{"compound": "CoCl2(10-14) carrying one additional CoCl2 formula unit", "system": "reaction Co* + 2 Cl* + HI(g) → CoClI(g) + HCl(g) at the added Co atom (originally bonded to 4 Cl), A = 1.49 nm² per surface cell", "method": "HSE06-D3(BJ)//r2SCAN+rVV10", "remark": "r2SCAN+rVV10 missed its lab check on which materials etch", "net reaction energy per atom removed [eV]": 1.23}
{"compound": "CuCl2 (001) surface", "system": "reaction Cu* + 2 Cl* + SMe2(g) → Cu vacancy + CuCl2(SMe2)(g) at a top Cu atom (originally bonded to 4 Cl), A = 1.67 nm² per surface cell", "method": "rev-vdW-DF2//r2SCAN+rVV10", "remark": "not checked against measurements; a lower magnetic state may exist; its electronic state is in doubt", "net reaction energy per atom removed [eV]": 1.62}
{"compound": "fluorinated (-111) surface of monoclinic HfO2 with 18.3 F atoms per nm²", "system": "reaction Hf* + 4 F* + 3 SiH4(g) → Hf vacancy + HfH3F(g) + 3 SiH3F(g) at a top Hf atom (originally bonded to 6 F; already out on the surface, 6.3 Å from its lattice site), restructured surface, 1.31 nm² supercell", "method": "rev-vdW-DF2//r2SCAN+rVV10", "remark": "r2SCAN+rVV10 missed its lab check on which materials etch; the surface has many rebuilt forms, and lower ones may exist; the surface is metastable, as it has a lower form", "net reaction energy per atom removed [eV]": 5.54}
{"compound": "ScF3(100) at its fivefold site", "system": "reaction Sc* + 3 F* + 3 C2H6(g) → Sc vacancy + Sc(C2H5)3(g) + 3 HF(g) at a top Sc atom (originally bonded to 5 F), A = 1.62 nm² per surface cell", "method": "RPBE//r2SCAN+rVV10", "remark": "r2SCAN+rVV10 missed its lab check on which materials etch; includes a rearrangement of the surface; the vacancy's form may be peculiar to r2SCAN+rVV10", "net reaction energy per atom removed [eV]": 12.77}
{"compound": "MnCl2 (10-14) surface", "system": "reaction Mn* + 2 Cl* + 2 CNCH3(g) → Mn vacancy + MnCl2(CNCH3)2(g) at a top Mn atom (originally bonded to 5 Cl), A = 1.58 nm² per surface cell", "method": "r2SCAN+rVV10", "remark": "not checked against measurements", "net reaction energy per atom removed [eV]": 0.92}
{"compound": "crystalline Fe2O3", "space_group": "R-3c", "system": "etch reaction 1/2 Fe2O3(s) + 3 Hhfac(g) → Fe(hfac)3(g) + 1.5 H2O(g)", "method": "r2SCAN+rVV10", "remark": "another spin state is close in energy", "net reaction energy per atom removed [eV]": -0.22}
{"compound": "α-AlF3(01-12) at its sixfold-coordinated site", "system": "reaction Al* + 3 F* + Zn(C2H5)2(g) → Al vacancy + AlF2(C2H5)(g) + ZnF(C2H5)(g) at a top Al atom (originally bonded to 6 F), A = 1.92 nm² per surface cell", "method": "RPBE//r2SCAN+rVV10", "remark": "r2SCAN+rVV10 missed its lab check on which materials etch", "net reaction energy per atom removed [eV]": 3.78}
{"compound": "fluorinated rutile SnO2(110), with 9.3 F per nm²", "system": "reaction Sn* + 4 F* + 3 Hacnac(g) → Sn vacancy + SnF(acnac)3(g) + 3 HF(g) (acnac = 4-iminopent-2-en-2-olate) at a top Sn atom (originally bonded to 5 O and 1 F), 1.29 nm² cell", "method": "HSE06-D3(BJ)//r2SCAN+rVV10", "remark": "r2SCAN+rVV10 missed its lab check on which materials etch; sensitive to the slab's thickness", "net reaction energy per atom removed [eV]": 5.52}
{"compound": "Ni bulk", "space_group": "Fm-3m", "system": "etch reaction Ni(s) + Hhfac(g) → Ni(hfac)(g) + 0.5 H2(g)", "method": "RPBE//r2SCAN+rVV10", "remark": "only r2SCAN+rVV10 has a lab check's verdict", "net reaction energy per atom removed [eV]": 1.93}
{"compound": "bixbyite-structure Y2O3(111) fluorinated to 3.1 F per nm²", "system": "reaction Y* + 3 F* + H2(g) → Y vacancy + YHF2(g) + HF(g) at a top Y atom (originally bonded to 3 O and 3 F), A = 1.94 nm² per surface cell", "method": "RPBE//r2SCAN+rVV10", "remark": "r2SCAN+rVV10 missed its lab check on which materials etch", "net reaction energy per atom removed [eV]": 8.38}
{"compound": "GaF3(01-12) at its fivefold site", "system": "reaction Ga* + 3 F* + N2H4(g) → Ga vacancy + GaF3(N2H4)(g) at a top Ga atom (originally bonded to 5 F), A = 2.01 nm² per surface cell", "method": "HSE06-D3(BJ)//r2SCAN+rVV10", "remark": "not checked against measurements", "net reaction energy per atom removed [eV]": 2.55}
{"compound": "amorphous ZrF4", "system": "reaction Zr* + 4 F* + 3 SiBr4(g) → Zr vacancy + ZrFBr3(g) + 3 SiFBr3(g) at a top Zr atom (originally bonded to 6 F), 1.39 nm² cell", "method": "r2SCAN+rVV10", "remark": "this method missed its lab check on which materials etch; one site of one small amorphous model", "net reaction energy per atom removed [eV]": 1.86}
{"compound": "SrF2(111)", "system": "reaction Sr* + 2 F* + 2 CF3COOH(g) → Sr vacancy + Sr(CF3COO)2(g) + 2 HF(g) at a top Sr atom (originally bonded to 7 F), 1.29 nm² cell", "method": "r2SCAN+rVV10", "remark": "this method missed its lab check on which materials etch", "net reaction energy per atom removed [eV]": 5.68}
{"compound": "ZnF2 (101) surface", "system": "reaction Zn* + 2 F* + 2 Hhfac(g) → Zn vacancy + Zn(hfac)2(g) + 2 HF(g) at a top Zn atom (originally bonded to 5 F), A = 1.32 nm² per surface cell", "method": "rev-vdW-DF2//r2SCAN+rVV10", "remark": "r2SCAN+rVV10 missed its lab check on which materials etch; a structure isn't fully relaxed", "net reaction energy per atom removed [eV]": 1.99}
{"compound": "HfF4 (100) surface", "system": "reaction Hf* + 4 F* + 2 NH3(g) → Hf vacancy + HfF2(NH2)2(g) + 2 HF(g) at a top Hf atom (originally bonded to 6 F), A = 1.52 nm² per surface cell", "method": "rev-vdW-DF2//r2SCAN+rVV10", "remark": "r2SCAN+rVV10 missed its lab check on which materials etch", "net reaction energy per atom removed [eV]": 5.02}
{"compound": "bulk LaCl3", "space_group": "P63/m", "system": "etch reaction LaCl3(s) + 3 HBr(g) → LaBr3(g) + 3 HCl(g)", "method": "r2SCAN+rVV10", "net reaction energy per atom removed [eV]": 3.31}
{"compound": "β-phase PbF2(111)", "system": "reaction Pb* + 2 F* + 2 Ga(NMe2)3(g) → Pb vacancy + Pb(NMe2)2(g) + 2 GaF(NMe2)2(g) at a top Pb atom (originally bonded to 7 F), A = 1.35 nm² per surface cell", "method": "rev-vdW-DF2//r2SCAN+rVV10", "remark": "r2SCAN+rVV10 missed its lab check on which materials etch; may include a rearrangement of the surface; the vacancy's form may be peculiar to r2SCAN+rVV10", "net reaction energy per atom removed [eV]": 3.58}
{"compound": "YF3 (010) surface", "system": "reaction Y* + 3 F* + 2 SiBr4(g) → Y vacancy + YFBr2(g) + 2 SiFBr3(g) at a top Y atom (originally bonded to 8 F), A = 1.66 nm² per surface cell", "method": "rev-vdW-DF2//r2SCAN+rVV10", "remark": "r2SCAN+rVV10 missed its lab check on which materials etch", "net reaction energy per atom removed [eV]": 4.74}
{"compound": "crystalline CrF3", "space_group": "R-3c", "system": "etch reaction CrF3(s) + H(Me2amd)(g) → CrF2(Me2amd)(g) + HF(g) (Me2amd = N,N'-dimethylacetamidinate)", "method": "RPBE//r2SCAN+rVV10", "remark": "only r2SCAN+rVV10 has a lab check's verdict", "net reaction energy per atom removed [eV]": 1.59}
{"compound": "crystalline MgO", "space_group": "Fm-3m", "system": "etch reaction MgO(s) + 2 HCl(g) + 2 THF(g) → MgCl2(THF)2(g) + H2O(g)", "method": "ωB97M-V//r2SCAN+rVV10", "remark": "only r2SCAN+rVV10 has a lab check's verdict", "net reaction energy per atom removed [eV]": -1.00}
{"compound": "InF3 (01-12) surface", "system": "reaction In* + 3 F* + 2 H2O(g) → In vacancy + InF(OH)2(g) + 2 HF(g) at a top In atom (originally bonded to 6 F), A = 1.17 nm² per surface cell", "method": "RPBE//r2SCAN+rVV10", "remark": "r2SCAN+rVV10 missed its lab check on which materials etch", "net reaction energy per atom removed [eV]": 3.85}
{"compound": "crystalline NiCl2", "space_group": "R-3m", "system": "etch reaction NiCl2(s) + 2 Hacnac(g) → Ni(acnac)2(g) + 2 HCl(g) (acnac = 4-iminopent-2-en-2-olate)", "method": "rev-vdW-DF2//r2SCAN+rVV10", "remark": "only r2SCAN+rVV10 has a lab check's verdict", "net reaction energy per atom removed [eV]": 0.77}
{"compound": "crystalline FeF3", "space_group": "R-3c", "system": "etch reaction FeF3(s) + 2 Hhfac(g) → FeF(hfac)2(g) + 2 HF(g)", "method": "rev-vdW-DF2//r2SCAN+rVV10", "remark": "only r2SCAN+rVV10 has a lab check's verdict", "net reaction energy per atom removed [eV]": 1.27}
{"compound": "bulk Cu2O", "space_group": "Pn-3m", "system": "etch reaction 1/2 Cu2O(s) + HCl(g) + 2 pyridine(g) → CuCl(py)2(g) + 0.5 H2O(g) (py = pyridine)", "method": "HSE06-D3(BJ)//r2SCAN+rVV10", "remark": "only r2SCAN+rVV10 has a lab check's verdict", "net reaction energy per atom removed [eV]": -0.69}
{"compound": "bare CoO(100)", "system": "reaction Co* + 2 HCl(g) + CO(g) → Co vacancy holding 2 H + CoCl2(CO)(g) at a top Co atom (originally bonded to 5 O), 1.42 nm² cell", "method": "RPBE//r2SCAN+rVV10", "remark": "not checked against measurements; a structure isn't fully relaxed; another spin state is close in energy", "net reaction energy per atom removed [eV]": -1.49}
{"compound": "crystalline CuCl", "space_group": "F-43m", "system": "etch reaction CuCl(s) + CH3SH(g) → Cu(SCH3)(g) + HCl(g)", "method": "r2SCAN+rVV10", "net reaction energy per atom removed [eV]": 2.98}
{"compound": "crystalline CdF2", "space_group": "Fm-3m", "system": "etch reaction CdF2(s) + NH3(g) → CdF2(NH3)(g)", "method": "HSE06-D3(BJ)//r2SCAN+rVV10", "remark": "only r2SCAN+rVV10 has a lab check's verdict", "net reaction energy per atom removed [eV]": 2.17}
{"compound": "MgCl2 (10-14) surface", "system": "reaction Mg* + 2 Cl* + 2 PF3(g) → Mg vacancy + MgCl2(PF3)2(g) at a top Mg atom (originally bonded to 5 Cl), A = 1.56 nm² per surface cell", "method": "HSE06-D3(BJ)//r2SCAN+rVV10", "remark": "not checked against measurements", "net reaction energy per atom removed [eV]": 2.78}
{"compound": "CaF2 (111) surface", "system": "reaction Ca* + 2 F* + PMe3(g) → Ca vacancy + CaF2(PMe3)(g) at a top Ca atom (originally bonded to 7 F), A = 1.52 nm² per surface cell", "method": "HSE06-D3(BJ)//r2SCAN+rVV10", "remark": "not checked against measurements", "net reaction energy per atom removed [eV]": 5.56}
{"compound": "AgCl (100) surface", "system": "reaction Ag* + Cl* + CH3OH(g) → Ag vacancy + Ag(OCH3)(g) + HCl(g) at a top Ag atom (originally bonded to 4 Cl), A = 1.81 nm² per surface cell", "method": "rev-vdW-DF2//r2SCAN+rVV10", "remark": "r2SCAN+rVV10 missed its lab check on which materials etch; the whole slab distorted, so it may not be the real surface", "net reaction energy per atom removed [eV]": 3.76}
{"compound": "fluorinated anatase TiO2(101), with 10.3 F per nm²", "system": "reaction Ti* + 4 F* + 3 HI(g) → Ti vacancy + TiFI3(g) + 3 HF(g) at a top Ti atom (originally bonded to 4 O and 2 F), A = 1.16 nm² per surface cell", "method": "r2SCAN+rVV10", "remark": "this method missed its lab check on which materials etch", "net reaction energy per atom removed [eV]": 4.50}
{"compound": "HfF4(100) carrying one additional HfF4 formula unit", "system": "reaction Hf* + 4 F* + Si(CH3)3(OCH3)(g) → HfF3(OCH3)(g) + SiF(CH3)3(g) at the added Hf atom (originally bonded to 6 F), A = 1.52 nm² per surface cell", "method": "r2SCAN+rVV10", "remark": "this method missed its lab check on which materials etch", "net reaction energy per atom removed [eV]": 1.93}